DFT results

1. amorphous Si4O5N2 network, reaction Si-O + H2O → Si-OH + H-O of one molecule with one Si-O bond, at the bond with the lowest transition state found: r2SCAN+rVV10 (remark: barely checked against measurements; a learned potential made the glass; probably about 0.2 eV too low, to judge by coupled cluster on molecules) energy barrier relative to the most stable pre-reaction complex at the bond 0.26 eV
2. isolated neutral H–W diatomic system, lowest electronic state found, relative to the separate atoms: scalar-relativistic Hartree-Fock (remark: not checked against measurements; lacks spin-orbit coupling, which matters here) energy relative to the separated atoms at R = 0.45 Å 177.9 eV, energy relative to the separated atoms at R = 0.5 Å 131.6 eV, energy relative to the separated atoms at R = 0.6 Å 74.61 eV, energy relative to the separated atoms at R = 0.7 Å 44.04 eV, energy relative to the separated atoms at R = 0.8 Å 26.66 eV, energy relative to the separated atoms at R = 0.9 Å 16.21 eV
3. amorphous In-Ga-Zn-O (In:Ga:Zn = 1:4:1), O atom (neighbours Ga at 1.83 Å (which has 4 O), Ga at 1.87 Å (4 O), Ga at 2.02 Å (6 O); 3.39 Å from the defect) at an O vacancy (charge +2; the missing O was bonded to 1 In and 2 Ga; nearest metals Ga at 2.6 Å, In at 2.7 Å, Ga at 3.1 Å, Ga at 3.3 Å and Zn at 3.4 Å): DFT (r2SCAN) (remark: not checked against measurements; a learned potential made the glass; includes a lasting rearrangement of the glass; without the cell's charged background, about 0.2 eV higher per unit of positive charge; with the core hole its sign may differ) initial-state O 1s core-level shift (CLS) from the mean O binding energy in the defect-free film 0.07 eV, initial-state chemical shift of the O 1s XPS binding energy from the same atom's defect-free value 0.37 eV
4. a free-standing (001) film of 6 cation layers cut from polar orthorhombic (Pca21) Hf0.5Zr0.5O2, polar axis c, Hf and Zr in alternate planes, with 1 × (Cl⁻ added on the positive face and H⁺ added on the negative face) per 26 Å² cell: r2SCAN+rVV10 (remark: not checked against measurements; sensitive to the arrangement of H) electron potential energy in vacuum outside the positive polar surface minus that outside the negative one 0.40 eV
5. F⁻ production by DEA to gas-phase AlFI2 with AlI2 as the neutral fragment: PBE0-D3(BJ)//ωB97X-D3(BJ) (remark: not checked against measurements) thermodynamic threshold energy at 0 K 2.95 eV
6. cleavage of hydrogen from surface-bound CHNH2, with CNH2 and H both staying adsorbed, on Al3Ta(110) terminated by aluminum: harmonic transition-state theory on rev-vdW-DF2 (remark: this method missed its lab check on barriers) log10 of the forward rate coefficient in s⁻¹ at 200 °C 5.4, log10 of the forward rate coefficient in s⁻¹ at 300 °C 6.8, log10 of the forward rate coefficient in s⁻¹ at 400 °C 7.9, log10 of the reverse rate constant in s⁻¹ at 300 °C, per site at unit coverages 12.4
7. process MoF2Cl2(g) + e⁻ → MoFCl2(g) + F⁺(g) + 2e⁻: PBE0-D3(BJ)//ωB97X-D3(BJ) (remark: not checked against measurements) thermodynamic threshold energy at 0 K 21.96 eV
8. H⁺ dissociation from aqueous [TeOF3(OH)2]⁻ to form [TeO2F3(OH)]²⁻: LC-ωPBE-D3(BJ)/SMD//B3LYP-D4 with no outer waters and a literature proton hydration energy (remark: the same calculation in ωB97M-V/SMD missed its lab check; the method's mean absolute error on like measurements is 4.1 log units) pK_a at 25 °C 10.9
9. Ru(0001), with a full layer of H in fcc hollows, C atom (bonded to 3 H and C) of intact adsorbed BuNH2, coverage 0.99 per nm²: r2SCAN on r2SCAN+rVV10 geometries (remark: the hole is probably overscreened in this small cell) Q_Bader of C (final state, incl. core-hole charge) -1.11 e, Bader electrons gained by the adsorbate upon core-hole creation (overestimates the charge transfer) 0.24
10. substitutional Hf at a lattice site 1.9 Å below the ferromagnetic Co(0001) surface: BEEF-vdW on rescaled rev-vdW-DF2 geometries (remark: the same calculation in rev-vdW-DF2 missed its lab check on pure metals) incorporation energy of Hf in place of Co with respect to crystalline Hf and ferromagnetic crystalline Co -0.02 eV, ΔE_seg (this site minus the equivalent site at 4.0 Å depth) -0.09 eV
11. α-cristobalite SiO2(101) with 4.9 F per nm², ligand transfer F* + AlCl2(CH3) → Cl* + AlFCl(CH3), which hands Cl to a top Si atom (originally bonded to 3 O and 1 F), 1.63 nm² cell: transition-state theory on ωB97M-V//r2SCAN+rVV10 (remark: r2SCAN+rVV10 missed its lab check on barriers; a higher saddle may lie on the way; the products lie above the transition state) log10 of the reaction rate per free site (s⁻¹) from the gas at 1 Torr and 150 °C -3.4, log10 of the reaction rate per free site (s⁻¹) from the gas at 1 Torr and 250 °C -2.8, log10 of the reaction rate per free site (s⁻¹) from the gas at 1 Torr and 350 °C -2.3, log10(k/s⁻¹) from the adsorbed state at 150 °C 1.4, log10(k/s⁻¹) from the adsorbed state at 250 °C 3.4, log10(k/s⁻¹) from the adsorbed state at 350 °C 4.7
12. a free-standing (101) film of 5 cation layers cut from tetragonal (P42/nmc) HfO2, indexed on a 3.6 × 3.6 × 5.2 Å cell, with 3 NH3 taken up on each face per 45 Å² cell: LDA on r2SCAN+rVV10 geometries (remark: not checked against measurements; it may have no barrier to the lower form; sensitive to the arrangement of H; only metastable) absolute vacuum-level difference between the two surfaces 0.00 eV
13. Pca2₁ ZrO2 with 3.12% Ca on cation sites, compensated by vacancies on 1.56% of O sites, stress-free, one quasi-random Zr31CaO63 cell: DFT-PBEsol (remark: not checked against measurements) ε_∞ (mean) 5.44
14. H3PO4-assisted hydrolysis of the Si–N bond of Si(OH)2-NH in the Si(OH)2NH(SiH2NH) ring (a silicon nitride cluster model) in aqueous solution, 3 further explicit waters, etchant at 1 mol/L, associative path: LC-ωPBE-D3(BJ)/SMD//B3LYP-D4 (remark: this method missed its lab check) reactant-complex free energy at 25 °C, referenced to the free reactants 0.5 kJ/mol, Gibbs free energy of the first transition state (Si-O bond formation) relative to the separated reactants at 25 °C 12.5 kJ/mol, Gibbs free energy of the first intermediate (adduct) relative to the separated reactants at 25 °C -29.2 kJ/mol, Gibbs free energy of the second intermediate (adduct) relative to the separated reactants at 25 °C -23.7 kJ/mol, ΔG‡ of TS2 (Si–N scission with 2 H transfers, 25 °C) measured from the separated reactants -24.1 kJ/mol, free energy of the product complex with respect to the isolated reactants at 25 °C -107.7 kJ/mol
15. gas-phase reaction Si(iPr)Cl3 → SiHCl3 + propene: CCSD(T)//PBE0-D3(BJ) (remark: not checked against measurements) one-step activation enthalpy at 298 K 348.7 kJ/mol
16. Ta(CH3OH)N adsorbed on N-terminated ε-TaN(10-11): RPBE//rev-vdW-DF2 (remark: the same calculation in rev-vdW-DF2 missed its lab check) formation energy with Ta(s), CH4(g), H2O(g), NH3(g) and H2(g) as reference species 0.45 eV
17. amorphous form of InGaZnO4, Ga atom (bonded to 4 O at 1.83 to 1.86 Å) (the higher in coupling of 2 such), defect-free, quenched sample 1: DFT (r2SCAN) (remark: such values missed their lab check; a learned potential made the glass) C_Q(⁷¹Ga) 8.4 MHz, EFG asymmetry parameter η 0.82
18. aqueous [Ag(H2O)4]⁺ ion, tetrahedral, singlet: B3LYP-D4/C-PCM with 12 explicit outer waters average Ag–OH₂ bond length 2.444 Å, number of hydrogen bonds accepted from the solute by outer-shell water molecules 8, number of H-bonds accepted from outer-shell waters 4
19. amorphous In-Ga-Zn-O (In:Ga:Zn = 3:1:2), In atom (bonded to 5 O at 2.03 to 2.25 Å), defect-free, quenched sample 6: DFT (r2SCAN) (remark: such values missed their lab check, which had only other elements; a learned potential made the glass) ¹¹⁵In C_Q 123 MHz, EFG asymmetry parameter η 0.58
20. diamond-cubic germanium [No. 227], substitutional Se impurity, net spin 1 μB at charge +1 and 0 μB at charge 0: DD-r2SCAN (remark: such barriers missed their lab check, and real ones can be far lower) electron capture barrier from Marcus theory (initial charge state +1) 1.14 eV
21. CHOH adsorbed on Mo(110) precovered with 7.1 F per nm², 1.12 nm² cell: rev-vdW-DF2 (remark: this method missed its lab check on clean surfaces; the layer rearranges into a higher form than its reference, and a lower one may exist) ΔE_form with CH4, H2O and H2 gases as the energy reference 1.35 eV
22. InP (F-43m) with Se on 1.56% of the P sites (3.1×10²⁰ cm⁻³), periodic array of neutral dopants, at the undoped r2SCAN+rVV10 lattice, no spin-orbit coupling: TASK on r2SCAN geometries (remark: the same calculation in HSE06 missed its lab check) BM shift (undoped host, RBA, same electron density n) 0.712 eV, optical effective mass of the undoped host in the rigid-band approximation at the same electron concentration 0.267 m_e, rigid-band unscreened plasma energy of the pristine host at equal electron density 1.26 eV
23. wurtzite-type AlN with zinc substituted on 16.7% and titanium on 16.7% of the cation sites, (0001) film at -2% biaxial strain, one quasi-random Al32Zn8Ti8N48 cell: r2SCAN+rVV10 (remark: this method missed its lab check) ε_∞,⊥ 5.28, ε_∞,∥ 5.58
24. O vacancy near the interfaces of HfO2 over SiO2 on Si(110), 1.2 Å into the amorphous SiO2 from interface 1, the upper (110) face of Si against SiO2, total charge 0, reaction: Si-Si + H2 → Si-H + H-Si: r2SCAN + transition-state theory with a kT/h prefactor (remark: one path at one site in one model; not checked against measurements) decadic logarithm of the forward rate constant in 1/s, corrected for zero-point energy, at 125 °C -3.4, decadic logarithm of the forward rate constant in 1/s, corrected for zero-point energy, at 400 °C 3.5, log10 k_−1 (k_−1 in s⁻¹, reverse step, ZPE-corrected) at 125 °C -18.5, log10 k_−1 (k_−1 in s⁻¹, reverse step, ZPE-corrected) at 400 °C -5.4